Computed values

crystal; symmetry; method; ΔHf [eV/atom]
tetragonal ErAu2; I4/mmm, #139; SCAN; -1.08